| Compound | Symmetry | Case | Theory | Remark | Result |
|---|---|---|---|---|---|
| clean Mo(110) | - | Si atom (in C6H16NSi; bonded to 2 H and N, and to 3 Mo of the surface) of reacted SiH3(NiPr2) (split into C6H16NSi (on Mo) and H (on Mo)), 0.89 nm⁻² coverage | RPBE ΔSCF on r²SCAN+rVV10 geometries | not checked against measurements; other products may be lower | core-level Si 2p3/2 binding-energy shift (relative to Si bonded to 3 H and N in gaseous SiH3(NiPr2), after adding the adsorbate-free surface's work function) -1.93 eV |
| NiSi₂ | Fm3̄m | V_Ni–V_Si complex | DFT-PBEsol | the same calculation in r2SCAN missed its lab check on diffusion in compounds; which defect holds an off-stoichiometry is unsure | activation energy of diffusion, formation plus migration (stoichiometric crystal at 300 °C) 2.98 eV |
| gaseous Ti(vinyl)(OMe)3⁺ | - | doublet, cation of: trimethoxo(vinyl)titanium | ωB97X-D3(BJ) | - | zero-point energy 4.505 eV |
| gaseous (SiMe2OMe)2O⁺ | - | doublet, rearranged, cation of: 1,3-dimethoxytetramethyldisiloxane | ωB97X-D3(BJ) | - | shortest C-H distance 1.097 Å; shortest C-O distance 1.342 Å; shortest Si-O distance 1.612 Å; shortest Si-C distance 1.832 Å |
| CH2 adsorbed on Si-terminated C54-TiSi2(111) | - | - | optB88-vdW//rev-vdW-DF2 | the same calculation in rev-vdW-DF2 missed its lab check | formation energy (against CH4(g) and H2(g)) 0.89 eV |
| amorphous InGaO_x (In/Ga = 1/1) | - | O atom (bonded to 1 In and 2 Ga at 1.89 to 2.21 Å), quenched structure 3, no defects | DFT-r2SCAN | such values missed their lab check; a learned potential made the glass | quadrupole coupling C_Q of ¹⁷O 2.97 MHz; field-gradient asymmetry η 0.66 |
| H-terminated Si(111) (one H per surface Si atom) | - | etch step (*Si)SiH2Cl + HCl(g) → *SiH + SiH2Cl2(g) (HCl breaking the last Si-Si back bond), in-plane cell area of 1.15 nm² | HSE06-D3(BJ)//r²SCAN+rVV10 | r2SCAN+rVV10 missed its lab check on barriers | activation barrier (from the adsorbed state) 1.57 eV; transition-state energy (relative to the separated reactants) 1.32 eV; reverse barrier (from the adsorbed products) 2.05 eV |
| non-crystalline SrTiO₃ | - | reaction Ti-O + H2O → Ti-OH + H-O of one molecule with one Ti-O bond, one reaction site chosen for a low transition state: 1.76 Å bond, attacked Ti 5-fold coordinated by O, leaving O linked to 1 Ti and 2 Sr, making angles of 96° and 141° with the bond | PBE0-D3(BJ) on r²SCAN+rVV10 geometries | a learned potential made the glass; the attacked bond doesn't fully break | calculated gap of the cell at Γ (at the transition state) 5.56 eV; calculated gap of the cell at Γ (in the product) 5.53 eV |
| SiF₄ adsorbate on NH₂/NH-terminated β-Si₃N₄(0001) (6.0 NH₂ nm⁻², 6.0 NH nm⁻²) | - | non-dissociative adsorption, θ = 0.67 nm⁻² | r²SCAN+rVV10 | not checked against measurements | adsorption energy (negative if bound) -0.80 eV |
| 180° domain wall on the (010) plane of Pca2_1 ZrO₂ | - | reversed tetragonal pattern, in-register polar layers, locally Pbca, under -2% biaxial strain across the polar axis | HSE06 on r²SCAN+rVV10 geometries | not checked against measurements | calculated band gap (of a single domain, on the supercell's k-mesh) 5.51 eV; calculated band gap (with the walls, on the supercell's k-mesh) 5.47 eV; valence band edge relative to a single domain's 0.00 eV; conduction band edge relative to a single domain's -0.04 eV |
| a regular O atom near the interface of amorphous HfO2 on amorphous InGaZn4O7 | - | 2.0 Å into the amorphous InGaZn4O7 from interface 2, total charge +1, reaction: O-H → H on another O, sought towards the channel's middle | r²SCAN + harmonic transition-state theory | one path at one site in one model; the reactants have a lower arrangement; only H's modes are counted; no tunnelling; not checked against measurements | kinetic isotope effect on the forward rate, hydrogen over deuterium (at 125 °C) 3.6; kinetic isotope effect on the forward rate, hydrogen over deuterium (at 400 °C) 2.3 |
| gas-phase reaction FeCp2 + H2O → FeCp(OH) + CpH | - | - | transition-state theory on CCSD(T)//PBE0-D3(BJ) | not checked against measurements; a large T1 diagnostic; the products need a change of spin; the barrier from the reactants' complex may be much higher | log10 of the rate per molecule in s⁻¹ under 100 Pa of the co-reactant (200 °C) -23.9; log10 of the rate per molecule in s⁻¹ under 100 Pa of the co-reactant (300 °C) -19.0; log10 of the rate per molecule in s⁻¹ under 100 Pa of the co-reactant (400 °C) -15.5 |